Task: estimate the rev-vdW-DF2//r²SCAN+rVV10 result for the reaction N-H* + HfI4 → N-HfI3* + HI (first ligand exchange) on β-Si3N4(0001), surface coverage 6.0 NH2 nm⁻² and 6.0 NH nm⁻² (1.50 nm² surface cell) (remark: r2SCAN+rVV10 missed its lab check on barriers; a lower path may exist).
Answer: transition-state energy (relative to the separated reactants) -0.50 eV and reverse barrier (from an intermediate) 0.60 eV

Q: What does rev-vdW-DF2//r²SCAN+rVV10 give for the reaction [CH3O3S]* + HfCp(NMe2)3 → NMe2* + [CH3O3S]Hf(C5H5)(NMe2)2* (HfCp(NMe2)3 = (cyclopentadienyl)tris(dimethylamido)hafnium) at a full inhibitor layer of methanesulfonic acid (bound by MeSO3H → CH3SO3* + ½ H2; 5.7 per nm²), less one molecule per cell, on clean Ru(0001) surface (1.57 nm² supercell) (remark: not checked against measurements; from a constrained structure, not a true saddle)?
A: The transition-state energy (relative to the separated reactants) is 2.61 eV and the activation barrier (from the adsorbed state) is 3.18 eV.

Task: estimate the ωB97M-V//r²SCAN+rVV10 result for the reaction O-[C6H15Si]* + MoO2Cl2 → O-MoOCl2(O[C6H15Si])* at a full inhibitor layer of butyl(dimethylamino)dimethylsilane (bound by SiMe2(nBu)(NMe2) + H* → SiC6H15* + C2H7N; 2.1 per nm²) on amorphous SiO2 with 4.1 OH per nm² (1.45 nm² cell) (remark: not checked against measurements; one patch of a glass that a learned potential made; the slab has a lower form).
Answer: transition-state energy (relative to the separated reactants) 1.37 eV, activation barrier (from the adsorbed state) 1.94 eV and reaction energy (from the separated reactants to the adsorbed products) -0.42 eV

Task: estimate the r²SCAN+rVV10 result for the reaction Hf(OtBu)4 → Hf(OtBu)3* + OtBu* (Hf(OtBu)4 = tetrakis(tert-butoxo)hafnium) at a full inhibitor layer of butanethiol (bound by BuSH → C4H9* + S* + ½ H2; 2.7 per nm²) on bare W(110) (1.48 nm² cell) (remark: not checked against measurements; the inhibitors move aside, over an unknown barrier).
Answer: transition-state energy (relative to the separated reactants) 2.41 eV, activation barrier (from the adsorbed state) 3.35 eV, shift of the transition-state energy by the inhibitor (inhibited less uninhibited surface, each at its best site) 5.32 eV and reaction energy (from the separated reactants to the adsorbed products) 1.44 eV

Task: estimate the PBE0-D3(BJ) on r²SCAN+rVV10 geometries result for the reaction Al-O + NH3 → Al-NH2 + H-O of one molecule with one Al-O bond in non-crystalline Al2O3 (for one representative 1.77 Å Al–O bond, attacked Al coordinated by 4 O, leaving O by 3 Al, at 115° and 118° to the breaking bond) (remark: barely checked against measurements; a learned potential made the glass; other bonds change too; probably about 0.2 eV too low, to judge by coupled cluster on molecules; the search is unsure in glasses with a metal; the attacked bond doesn't fully break; a higher saddle may lie on the way).
Answer: transition-state energy (relative to the free gas and the empty glass) 2.26 eV